Q: What does r2SCAN give for a Ga atom (bonded to 5 O; 2.99 Å from the defect) at interstitial H (charge -1; as H on metal; nearest metals Ga at 1.6 Å, In at 2.1 Å, Ga at 3.0 Å, Ga at 3.0 Å and Ga at 3.3 Å) in amorphous oxide of In and Ga in the atomic ratio 1:5 (remark: such values missed their lab check; a learned potential made the glass; usually not the lowest form at this charge)?
A: The ⁷¹Ga quadrupolar coupling constant C_Q is 12.2 MHz and the EFG tensor asymmetry is 0.37.

Q: What does r2SCAN give for a Ga atom (bonded to 4 O; 3.58 Å from the defect) (the lower in coupling of 2 such) at an O vacancy (charge +2; the missing O was bonded to 2 Ga and 2 Zn; nearest metals Ga at 2.0 Å, Zn at 2.4 Å, Ga at 2.8 Å, Zn at 2.9 Å and Zn at 3.3 Å) in amorphous In-Ga-Zn oxide (In:Ga:Zn = 1:4:1) (remark: such values missed their lab check; a learned potential made the glass)?
A: The ⁷¹Ga quadrupolar coupling constant C_Q is 17.1 MHz and the EFG tensor asymmetry is 0.31.

Task: estimate the LAK on r²SCAN geometries result for a Ga atom (bonded to 4 O; 3.89 Å from the defect) at interstitial H (charge -1; as H on metal; nearest metals Zn at 1.6 Å, Zn at 1.7 Å, Ga at 3.2 Å, Ga at 3.2 Å and Ga at 3.5 Å) in amorphous oxide of Ga and Zn in the atomic ratio 1:1 (remark: such values missed their lab check; a learned potential made the glass; usually not the lowest form at this charge; includes a lasting rearrangement of the glass).
Answer: ⁷¹Ga quadrupolar coupling constant C_Q 15.5 MHz

Task: estimate the LAK on r²SCAN geometries result for a Ga atom (bonded to 4 O; 3.21 Å from the defect) at an O vacancy holding one H (charge -1; as H on metal; the missing O was bonded to 3 Ga; nearest metals Ga at 1.5 Å, Ga at 1.5 Å, Ga at 1.8 Å, Ga at 3.3 Å and Ga at 3.5 Å) in amorphous oxide of Ga and Zn in the atomic ratio 5:1 (remark: such values missed their lab check; a learned potential made the glass; metals trap two of the electrons).
Answer: ⁷¹Ga quadrupolar coupling constant C_Q 13.1 MHz